optB88-vdW//r²SCAN+rVV10 gives the reaction O-H* + CoCp(CO)2 → O-Co(CO)2* + CpH (CoCp(CO)2 = dicarbonyl(cyclopentadienyl)cobalt) on O-covered TiN(111) (1 ML O in the sites the next N layer would occupy), 1/3 of the O carrying H (simulation cell cross-section 0.93 nm²) (remark: r2SCAN+rVV10 missed its lab check on barriers; a structure isn't fully relaxed; an approximate top, which may be no true saddle; its electronic state is in doubt; the path was followed in a higher electronic state) a ΔE‡ (from the adsorbed state) of 1.14 eV and a TS energy relative to separated reactants of 0.11 eV.
transition-state theory on r²SCAN+rVV10 predicts that bis(cyclopentadienyl)ruthenium adsorbed on alpha-cristobalite SiO2(101) with 4.9 surface NH2 sites/nm² (simulation cell cross-section 1.63 nm²) (remark: not checked against measurements; the slab has a lower form; the surface is metastable, as it has a lower form) has a kB T² d ln k_des/dT for molecular desorption at 250 °C of 0.68 eV, a base-10 logarithm of the Arrhenius A factor for non-dissociative desorption in s⁻¹ at 250 °C of 16.4, a log10 of the molecular desorption rate constant in s⁻¹ at 150 °C of 8.2, a log10 of the molecular desorption rate constant in s⁻¹ at 250 °C of 9.8, a log10 of the molecular desorption rate constant in s⁻¹ at 350 °C of 10.9 and a log10 of the molecular desorption rate constant in s⁻¹ at 450 °C of 11.6.
transition-state theory on optB88-vdW//r²SCAN+rVV10 gives MoCl5 adsorbed on a full inhibitor layer of 3-hexyne (bound by hexyne → C6H9* + H*; 2.6 per nm²), less one molecule per cell, on pristine C54-TiSi2(001) (simulation cell cross-section 1.57 nm²) (remark: not checked against measurements; the slab has a lower form; with estimated vibrations) a kB T² d ln k_des/dT for molecular desorption at 400 °C of 5.73 eV, a log10 of the molecular desorption rate constant in s⁻¹ at 250 °C of -35.8, a log10 of the molecular desorption rate constant in s⁻¹ at 400 °C of -23.5 and a log10 of the molecular desorption rate constant in s⁻¹ at 550 °C of -15.7.
optB88-vdW//r²SCAN+rVV10 gives the reaction Ru(tmm)(CO)3 → Ru(tmm)(CO)2* + CO (Ru(tmm)(CO)3 = tricarbonyl(trimethylenemethane)ruthenium) at a full inhibitor layer of aniline (bound by aniline + OH* → C6H6N* + H2O; 3.6 per nm²), less one molecule per cell, on native oxide of Co metal (wurtzite CoO(0001) model, 5.7 bridging OH groups per nm²) (simulation cell cross-section 1.40 nm²) (remark: not checked against measurements; other bonds change too; this method nearly closes the oxide's gap) an energy change of reaction from isolated reactants to adsorbed products of 0.12 eV and a reaction energy to the fully separated products, referenced to the separated reactants of 0.56 eV.
optB88-vdW//r²SCAN+rVV10 gives WF6 adsorbed on a full inhibitor layer of acetic acid (bound by AcOH → C2H3O2* + ½ H2; 7.4 per nm²) on clean W(110) surface (simulation cell cross-section 1.48 nm²) (remark: not checked against measurements; the adsorbed precursor is ionized, so this holds only at about one per cell) an energy change on adsorption of the intact molecule (negative if bound) of -1.04 eV.
transition-state theory on rev-vdW-DF2//r²SCAN+rVV10 gives the reaction [C4H9S]* + AlCl3 → Cl* + [C4H9S]AlCl2* at a full inhibitor layer of butanethiol (bound by BuSH → C4H9S* + ½ H2; 5.9 per nm²), less one molecule per cell, on clean Mo(110) surface (in-plane cell area 1.54 nm², pressure of the gas 10 Pa) (remark: not checked against measurements; from a constrained structure, not a true saddle; other bonds change too; the rate leaves out the wait in a deeper state, so may be far too fast; the separated products may be too high; the top may be a constrained point on the way into the layer; with estimated vibrations) a base-10 logarithm of the per-site net rate in s⁻¹ at 150 °C, assuming no competing reactions of -2.6, a base-10 logarithm of the per-site net rate in s⁻¹ at 250 °C, assuming no competing reactions of -2.1 and a base-10 logarithm of the per-site net rate in s⁻¹ at 350 °C, assuming no competing reactions of -1.7.
transition-state theory on r²SCAN+rVV10 gives the reaction [C4H10O3Si]H* + RuO4 → [C4H10O3Si]ORuO2(OH)* at a full inhibitor layer of butyltrihydroxysilane (bound by Si(nBu)(OH)3 → SiC4H11O3* + ½ H2; 5.4 per nm²) on bare Cu(111) (1.48 nm² cell, gas at 10 Pa) (remark: not checked against measurements; the reference layer relaxed to a lower form; with estimated vibrations) a base-10 logarithm of the per-site net rate in s⁻¹ at 150 °C, assuming no competing reactions of -8.5, a base-10 logarithm of the per-site net rate in s⁻¹ at 250 °C, assuming no competing reactions of -6.9 and a base-10 logarithm of the per-site net rate in s⁻¹ at 350 °C, assuming no competing reactions of -5.7.
r²SCAN+rVV10 predicts that the reaction Ru(tmm)(CO)3 → Ru(tmm)(CO)2* + CO* (Ru(tmm)(CO)3 = tricarbonyl(trimethylenemethane)ruthenium) at a full inhibitor layer of (3-aminopropyl)triethoxysilane (bound by APTES → SiC9H22NO3* + ½ H2; 1.3 per nm²) on clean Ru(0001) surface (simulation cell cross-section 1.57 nm²) (remark: not checked against measurements; the inhibitors move aside, over an unknown barrier; the top may be a constrained point on the way into the layer) has a TS energy relative to separated reactants of -0.32 eV and a transition-state destabilization by the inhibitor (positive if raised), inhibited minus uninhibited surface at their respective best sites of 3.62 eV.
transition-state theory on rev-vdW-DF2//r²SCAN+rVV10 predicts that the reaction O-H* + HfCl4 → O-HfCl3* + HCl at a full inhibitor layer of (dimethylamino)trimethylsilane (bound by SiMe3(NMe2) + H* → SiC3H9* + C2H7N; 2.8 per nm²), less one molecule per cell, on hydroxyl-covered wurtzite ZnO(0001) (bridging OH coverage 5.6 nm⁻²) (in-plane cell area 1.44 nm², pressure of the gas 10 Pa) (remark: not checked against measurements; from a constrained structure, not a true saddle; the polar slab has an unscreened field; the products lie above the transition state; with estimated vibrations) has a base-10 logarithm of the per-site net rate in s⁻¹ at 150 °C, assuming no competing reactions of 1.3, a base-10 logarithm of the per-site net rate in s⁻¹ at 250 °C, assuming no competing reactions of 3.8 and a base-10 logarithm of the per-site net rate in s⁻¹ at 350 °C, assuming no competing reactions of 4.1.
optB88-vdW//r²SCAN+rVV10 predicts that the reaction F* + Hf(MeCp)2Me(OMe) → Me* + Hf(MeCp)2F(OMe) (Hf(MeCp)2Me(OMe) = methoxo(methyl)bis(methylcyclopentadienyl)hafnium) on amorphous Al2O3 with 7.2 F per nm² (2.22 nm² cell) (remark: not checked against measurements; one patch of a glass that a learned potential made; other bonds change too; the slab has a lower form) has a reaction energy to the fully separated products, referenced to the separated reactants of -0.06 eV and a by-product desorption energy of 1.38 eV.
optB88-vdW//r²SCAN+rVV10 predicts that the reaction O-H* + Hf(OiPr)4 → O-Hf(OiPr)3* + iPrOH (Hf(OiPr)4 = tetraisopropoxohafnium) at a full inhibitor layer of bis(dimethylamino)dimethylsilane (bound by SiMe2(NMe2)2 + H* → SiC4H12N* + C2H7N; 1.7 per nm²), less one molecule per cell, on amorphous HfO2 with 6.7×10¹⁴ OH/cm² (simulation cell cross-section 1.19 nm²) (remark: not checked against measurements; crowded by its periodic images; one patch of a glass that a learned potential made) has a ΔE‡ (from the adsorbed state) of 0.33 eV.
r²SCAN+rVV10 predicts that H2 adsorbed on a full inhibitor layer of acetic acid (bound by AcOH + OH* → C2H3O2* + H2O; 4.1 per nm²) on native oxide of molybdenum, modeled as amorphous MoO3 with 4.1 OH per nm² (simulation cell cross-section 1.46 nm²) (remark: one patch of a glass that a learned potential made; the reference surface relaxed to a lower form) has a Δμ per cell on adsorption (positive for positive end outward) of -0.03 e Å, a ΔE_ZPE of adsorption of 0.05 eV and a ΔS_ads (harmonic, 250 °C, 1 bar) of -70 J/(mol K).
transition-state theory on r²SCAN+rVV10 gives the reaction Mo(CO)6 → Mo(CO)5* + CO on theta-TaN(0001), NH-terminated, with NH filling all sites of the next N layer (in-plane cell area 0.89 nm², pressure of the gas 10 Pa) (remark: this method missed its lab check on sticking probabilities; a product has no bond to the surface, and might desorb; a structure isn't fully relaxed) a base-10 logarithm of the per-site net rate in s⁻¹ at 150 °C, assuming no competing reactions of -10.3, a base-10 logarithm of the per-site net rate in s⁻¹ at 250 °C, assuming no competing reactions of -8.1, a base-10 logarithm of the per-site net rate in s⁻¹ at 350 °C, assuming no competing reactions of -6.6 and a base-10 logarithm of the per-site net rate in s⁻¹ at 450 °C, assuming no competing reactions of -5.4.
transition-state theory on rev-vdW-DF2//r²SCAN+rVV10 gives the reaction Ru(dmpd)* + H2 → RuH(dmpd)* + H* (with that H on an atom that held the fragment) on amorphous TiO2 with 4.1 OH/nm² after O-H* + Ru(dmpd)2 → O-Ru(dmpd)* + Hdmpd (in-plane cell area 1.46 nm², pressure of the gas 10 Pa) (remark: not checked against measurements; one patch of a glass that a learned potential made; the precursor's own reaction is doubtful) an Arrhenius activation energy for reaction from the adsorbed state (250 °C) of 0.49 eV, a log10 of the surface reaction rate constant relative to the adsorbed state, k in s⁻¹, T = 250 °C of 8.0, a log10 of the back-reaction rate constant in s⁻¹ at 250 °C of 7.3 and a log10 of the site-normalized forward reaction rate in s⁻¹ at 250 °C, treating the reaction as irreversible of 0.4.
rev-vdW-DF2//r²SCAN+rVV10 predicts that the reaction Si-H* + RuCp2 → Si-Ru(C5H5)* + CpH (with further changes of bonds; RuCp2 = bis(cyclopentadienyl)ruthenium) on H/Si0.5Ge0.5(100)-(2×1) (two H per dimer, one on each atom) (simulation cell cross-section 1.22 nm²) (remark: not checked against measurements; one random arrangement of the alloy; other bonds change too) has a reaction energy to the fully separated products, referenced to the separated reactants of 0.25 eV.
transition-state theory on optB88-vdW//r²SCAN+rVV10 gives the reaction O-H* + MoOCl4 → O-MoCl4(OH)* on hydroxylated rutile SnO2(110) carrying 4.7 terminal OH per nm² and 4.7 bridging OH per nm² (in-plane cell area 1.29 nm², pressure of the gas 10 Pa) (remark: r2SCAN+rVV10 missed its lab check on sticking probabilities; a lower, reacted state exists; includes a surface proton's move; other bonds change too; sensitive to the slab's thickness; the saddle may be that of another motion; with estimated vibrations) a log10 of the surface reaction rate constant relative to the adsorbed state, k in s⁻¹, T = 250 °C of 5.7.
transition-state theory on rev-vdW-DF2//r²SCAN+rVV10 (no better than guessing on published processes) gives the initial uptake of bis(cyclopentadienyl)ruthenium with no inhibitor on bare Ru(0001) versus amorphous SiO2 with 4.1 Si-CH3 per nm² (10 Pa precursor partial pressure) (remark: this method missed its lab check on sticking probabilities; first steps on ideal surfaces, not a film's selectivity; one patch of a glass that a learned potential made; the limits are for a further step that takes 1 s or no time; the slab may have a lower form; this approach missed its lab check on selectivity; uptake on Ru(0001) may be too high; uptake on methylated SiO2 may be too low) a lower limit of log10 of the uptake rate on Ru(0001) over that on methylated SiO2 (150 °C) of 53.1, a lower limit of log10 of the uptake rate on Ru(0001) over that on methylated SiO2 (250 °C) of 43.7, a lower limit of log10 of the uptake rate on Ru(0001) over that on methylated SiO2 (350 °C) of 37.3, a upper limit of log10 of the uptake rate on Ru(0001) over that on methylated SiO2 (150 °C) of 62.4, a upper limit of log10 of the uptake rate on Ru(0001) over that on methylated SiO2 (250 °C) of 53.6 and a upper limit of log10 of the uptake rate on Ru(0001) over that on methylated SiO2 (350 °C) of 47.7.
transition-state theory on optB88-vdW//r²SCAN+rVV10 predicts that the reaction MoO2Cl2 → MoO2Cl* + Cl* at a full inhibitor layer of butanethiol (bound by BuSH → C4H9S* + ½ H2; 5.7 per nm²), less one molecule per cell, on clean Ir(111) surface (in-plane cell area 1.59 nm², pressure of the gas 10 Pa) (remark: not checked against measurements; from a constrained structure, not a true saddle; the adsorbed precursor is ionized, so this holds only at about one per cell; the product can fall back, so it assumes a further step that takes 1 s; the top may be a constrained point on the way into the layer; with estimated vibrations) has a base-10 logarithm of the per-site net rate in s⁻¹ at 250 °C, assuming no competing reactions of 1.8, a base-10 logarithm of the per-site net rate in s⁻¹ at 400 °C, assuming no competing reactions of -1.6 and a base-10 logarithm of the per-site net rate in s⁻¹ at 550 °C, assuming no competing reactions of -3.8.
transition-state theory on r²SCAN+rVV10 predicts that the reaction O-H* + Ru(PhEt)(Et-chd) → O-Ru(Et-chd)(PhEt·H)* (Ru(PhEt)(Et-chd) = (1-ethyl-1,4-cyclohexadiene)(ethylbenzene)ruthenium) on amorphous InGaZnO4 with 6.9×10¹⁴ OH/cm² (in-plane cell area 1.16 nm², pressure of the gas 10 Pa) (remark: this method missed its lab check on sticking probabilities; a higher saddle may lie on the way; a lower path may exist; an unconfirmed saddle; crowded by its periodic images; from a constrained structure, not a true saddle; one patch of a glass that a learned potential made; the slab has a lower form; with estimated vibrations) has a log10 of the forward prefactor in s⁻¹ at 250 °C, with the adsorbed state as the initial state of 12.0 and a log10 of the surface reaction rate constant relative to the adsorbed state, k in s⁻¹, T = 250 °C of 0.4.
transition-state theory on optB88-vdW//r²SCAN+rVV10 predicts that bis(ethylcyclopentadienyl)ruthenium adsorbed on a full inhibitor layer of (dimethylamino)trimethylsilane (bound by SiMe3(NMe2) + H* → SiC3H9* + C2H7N; 2.5 per nm²) on a-Si2N2O with mixed termination (1.7 NH2 + 3.4 OH + 3.4 NH per nm²) (simulation cell cross-section 1.18 nm²) (remark: not checked against measurements; one patch of a glass that a learned potential made; the slab has a lower form; with estimated vibrations) has a kB T² d ln k_des/dT for molecular desorption at 250 °C of 0.76 eV, a log10 of the molecular desorption rate constant in s⁻¹ at 150 °C of 9.1, a log10 of the molecular desorption rate constant in s⁻¹ at 250 °C of 10.9 and a log10 of the molecular desorption rate constant in s⁻¹ at 350 °C of 12.1.
transition-state theory on optB88-vdW//r²SCAN+rVV10 gives the reaction MoCl4* + H2 → MoHCl3* + HCl on amorphous WO3 with a surface OH density of 4.1 per nm², a proxy for native tungsten oxide, with the product of O-H* + MoCl5 → O-MoCl4* + HCl in place (in-plane cell area 1.46 nm², pressure of the gas 10 Pa) (remark: not checked against measurements; one patch of a glass that a learned potential made; the precursor's own reaction is doubtful) a base-10 logarithm of the per-site net rate in s⁻¹ at 150 °C, assuming no competing reactions of -9.6, a base-10 logarithm of the per-site net rate in s⁻¹ at 250 °C, assuming no competing reactions of -7.2, a base-10 logarithm of the per-site net rate in s⁻¹ at 350 °C, assuming no competing reactions of -5.5 and a base-10 logarithm of the per-site net rate in s⁻¹ at 450 °C, assuming no competing reactions of -4.3.
ωB97M-V//r²SCAN+rVV10 gives the reaction Si(nPr)(OMe)3 → Si(nPr)(OMe)2* + OMe* (with one of the surface's OH pulled off it and onto the Si; Si(nPr)(OMe)3 = trimethoxy(propyl)silane) on hydroxylated m-ZrO2(-111) surface (4.5 bridging OH/nm²) (simulation cell cross-section 1.33 nm²) (remark: r2SCAN+rVV10 missed its lab check on barriers; a higher saddle may lie on the way) a TS energy relative to separated reactants of -1.78 eV.
transition-state theory on rev-vdW-DF2//r²SCAN+rVV10 (no better than guessing on published processes) gives the initial uptake of (1,3-cyclohexadiene)(p-cymene)ruthenium with no inhibitor on TiN(111) with a full O layer on the sites of the next N layer and one third of the O terminated by H, versus amorphous SiO2 (4.1 OH/nm²) (10 Pa precursor partial pressure) (remark: this method missed its lab check on sticking probabilities; first steps on ideal surfaces, not a film's selectivity; one patch of a glass that a learned potential made; the limits are for a further step that takes 1 s or no time; the slab has a lower form; this approach missed its lab check on selectivity; uptake on SiO2 may be too low) a lower bound on log10 of the oxidized TiN:SiO2 uptake-rate ratio at 150 °C of -11.1, a lower bound on log10 of the oxidized TiN:SiO2 uptake-rate ratio at 250 °C of -8.5, a lower bound on log10 of the oxidized TiN:SiO2 uptake-rate ratio at 350 °C of -6.7, an upper estimate of the log10 relative uptake rate, surface-oxidized TiN versus SiO2, at 150 °C of 3.2, an upper estimate of the log10 relative uptake rate, surface-oxidized TiN versus SiO2, at 250 °C of 5.4 and an upper estimate of the log10 relative uptake rate, surface-oxidized TiN versus SiO2, at 350 °C of 6.2.
r²SCAN+rVV10 predicts that the reaction O-H* + Ru(tmm)(CO)3 → O-Ru(CO)3(tmm·H)* (Ru(tmm)(CO)3 = tricarbonyl(trimethylenemethane)ruthenium) on hydroxylated (0001) surface of hexagonal La2O3 with 10.0 OH groups per nm² (simulation cell cross-section 1.20 nm²) (remark: not checked against measurements; the slab has a lower form; the surface has many forms, and lower ones may exist) has an energy change of reaction from isolated reactants to adsorbed products of -0.34 eV.